DFT results

Q: What does SevenNet-l3i5 (machine-learned potential) give for Y2Ge2O5 (No. 164) (remark: doubtful: it includes the strain energy of another functional's geometry)?
A: The formation energy is -2.08 eV atom⁻¹.

Q: What does PBE give for IrNi3Si4 (No. 26)?
A: The DOS within ~0.4 eV of EF is 0.299 states/eV per atom.

Task: estimate the r²SCAN result for half-Heusler LiInGe (No. 216).
Answer: formation energy -0.33 eV atom⁻¹

Q: What does PBEsol give for La2YScO6 (No. 38)?
A: The conduction-band effective mass is 0.96 m_0.

Task: estimate the HSE06@PBE result for Cd2SeTe (P3m1) (+2.25% biaxial strain in the (0001) plane, other dimensions held).
Answer: calculated minimum direct energy gap 0.812 eV

Q: What does BKS (force field) give for SiO2 (P6222)?
A: The total energy with respect to the C2/c structure is -35.86 meV/atom.

Task: estimate the SevenNet-0 (machine-learned potential) result for Mn3Fe3Ga2 (Amm2) (-1.5% biaxial strain in the (010) plane).
Answer: V/N 11.8 Å3/atom

Task: estimate the PBEsol result for Ga2PAs (No. 35) (-1% uniaxial strain along [100]).
Answer: conduction-band effective mass 0.07 m_0

Q: What does PBEsol give for InAlN2 (P3m1) (+1.5% uniaxial strain along [0001], other dimensions held) (remark: doubtful)?
A: The low-frequency dielectric constant is 11.4.

Task: estimate the GW (G0W0@PBE) result for HfZrO4 (P-4m2) (+3.6% uniaxial strain along [001], other dimensions held).
Answer: calculated band gap 5.99 eV

Q: What does PET-OMat-S (machine-learned potential) give for TaNb2N3 (No. 187) (+3% biaxial strain in the (0001) plane)?
A: The strain-induced change in total energy is 41.26 meV/atom and the mean biaxial stress (tension positive) is 18.64 GPa.

Q: What does PBEsol give for Al7N2P3As2 (No. 8)?
A: The minimum distance from Al to its nearest neighbors is 1.908 angstrom and the maximum distance from Al to its first-shell neighbors is 2.412 angstrom.

Q: What does LDA give for tetragonal SrZrO3 (I4/mcm)?
A: The calculated band gap is 3.55 eV.

Q: What does MS2 give for a two-dimensional structure of PtSSe (-1% biaxial strain in its plane) (remark: doubtful)?
A: The conduction band minimum below the vacuum level is 4.71 eV.

Q: What does AM05 give for niobium phosphide (No. 109)?
A: The formation energy is -1.11 eV atom⁻¹.

Q: What does MS2 give for Ga3Al3As2Sb4 (No. 8)?
A: The calculated band gap is 0.72 eV.